HfNbC [R3m, No. 160]
functional: HSE06
remark: without LO-TO splitting
ω_max(Γ): 647 cm⁻¹

Ni2AuIn3 [Cmmm, No. 65]
functional: PBEsol
calculated VBM–CBM gap: 0.00 eV

SrPb2Bi [P4/mmm, No. 123], -0.8% biaxial strain in the (110) plane
functional: PBEsol
DOS within ~0.2 eV of E_F: 0.566 states/eV per atom
average Fermi velocity: 6.221 10⁵ m/s
energy relative to the unstrained structure: 1.002 meV atom⁻¹
mean biaxial stress (tension positive): -0.623 GPa

Cd3MgS2Te2 [R3m]
functional: r2SCAN
enthalpy of formation: -0.80 eV atom⁻¹

ZrWSi [P-62m]
functional: PBEsol
atomic volume: 16.4 Å³ per atom

YTiPdCu [F-43m, No. 216]
functional: SevenNet-0 (machine-learned potential)
remark: doubtful: the cell is unstable against strain in DFT
G_VRH: 10.72 GPa
modulus of elasticity (Hill average): 30.98 GPa
elastic constant C11: 112.8 GPa
elastic constant C12: 84.67 GPa
elastic constant C44: 8.94 GPa
isotropic Poisson ratio (VRH): 0.445

HfSn2Se6 [C2/m], on the lattice of TiSn2Se6
functional: HSE12
calculated minimum direct band gap: 1.469 eV

ordered Mg0.5Zn0.5Te [P-4m2, No. 115], +2.4% uniaxial strain along [001]
functional: r2SCAN
calculated VBM–CBM gap: 2.07 eV